At the r2SCAN+rVV10 level, Si3As4O12 [No. 1] shows a crystallographic density Dx of 3.51 g cm⁻³ and a crystal binding energy relative to isolated atoms of 5.27 eV per atom.